Computed values

Calculations on InGa2Bi3 in P2/m with hybrid DFT (HSE06) yield a N(E) within ~0.4 eV of E$_{F}$ of 0.420 states/eV per atom.

Calculations on orthorhombic LuTi$_{2}$Ir$_{2}$ in Fmmm with SevenNet-0 (machine-learned potential) (remark: doubtful: it relaxed to a cell whose proportions differ from the given one's by over 8%) yield a bulk modulus K of 138 GPa.

Calculations on monoclinic Nb$_{5}$AsTe$_{2}$ in Cm (near configuration) with r2SCAN+SOC (remark: doubtful: it includes the strain energy of another functional's geometry) yield an E$_{int}$ of the pair (< 0 for attraction) of -0.167 eV.

Calculations on cobalt substituting for aluminum (4-fold site) in monoclinic Mg$_{2}$InAl$_{3}$O$_{8}$ in C2/m (1 out of 6) with hybrid DFT (HSE06) yield a computed HOMO-LUMO energy gap ΔE$_{HL}$ of 2.815 eV, a net spin magnetic moment per cell of 4 μ_B and a maximum spin magnetic moment on a single atom of 3.109 μ_B.

Calculations on Hf3NbAl2 in P-3m1 with DFT (r2SCAN) yield a formation energy per atom of -0.33 eV per atom.

Calculations on tetragonal HfZrN$_{2}$O in I4mm with r2SCAN+SOC (remark: doubtful) yield a hole effective mass (harmonic mean over directions) of 0.603 m_0.

With DFT (r2SCAN), we obtain for rhombohedral CuIn$_{4}$MnSe$_{8}$ in R3m a N(E) within ~0.4 eV of E$_{F}$ of 0.189 states/eV per atom, a spin polarization near E$_{F}$ of 75.81 % and a maximum spin magnetic moment on a single atom of 4.205 μ_B.

With hybrid DFT (HSE06), we obtain for the (110) surface of TiNb2Ru3 in P4/mmm (4.3 Å film) a N(E) within ~0.2 eV of E$_{F}$ of 0.634 states/eV per atom.

Calculations on a sheet of InGaSTe in R3m (3 layers) with r2SCAN+D3(BJ) yield a computed direct gap E$_{g}$,dir of 0.774 eV.

With DFT-PBEsol, we obtain for a slab cut parallel to the (11$\bar{2}$0) plane of BaGeAs (thickness ≈ 9 Å) a N(E) within ~0.2 eV of E$_{F}$ of 0.373 states/eV per atom.

With r2SCAN+rVV10, we obtain for trigonal CsK$_{2}$At$_{3}$(10$\bar{1}$0) in P$\bar{3}$m1 (film thickness 13.5 Å) a surface energy σ of 0.33 J m-2.

With rVV10, we obtain for hexagonal ThNiAl(10$\bar{1}$0) in P$\bar{6}$2m (film thickness 18.0 Å) a vacuum work function of 3.28 eV.

With DFT (r2SCAN), we obtain for monoclinic Sc$_{5}$ZrP$_{6}$ in C2/m a lattice constant a of 6.501 angstrom, a length of lattice vector b of 11.26 angstrom and a lattice parameter c of 6.501 angstrom.

With hybrid DFT (HSE06), we obtain for tetragonal Ga$_{2}$Al$_{3}$As$_{3}$Sb$_{2}$ in I$\bar{4}$m2 a computed direct gap E$_{g}$,dir of 1.528 eV.

With DFT (r2SCAN), we obtain for a neutral silver-on-tin antisite (next to 2 Ag and 5 Au) in orthorhombic Au$_{7}$AgIn$_{6}$Sn$_{2}$ in Pmm2 (simulation box of 32 atoms) (remark: doubtful) a N(E) within ~0.4 eV of E$_{F}$ of 0.313 states/eV per atom.

With WC, we obtain for orthorhombic Ca$_{2}$MgNi$_{2}$ in Immm a volume of 20.2 Å^3/atom.